RbLi2As (R-3m)
functional: MACE-MPA-0 (machine-learned potential)
ΔHf: -0.58 eV/atom

Ca2AlBiO6 (I4/m)
functional: DFT-HSE06
ΔHf: -2.26 eV/atom

Pb7S5Se2 (R-3m)
functional: DFT-PBEsol
lowest q = 0 optical phonon frequency ν_opt (minus sign if imaginary): 25.80 cm-1

ScNi4Cu (F-43m)
functional: DFT (LDA)
remark: without LO-TO splitting
highest-frequency Γ mode without LO–TO splitting: 428 cm-1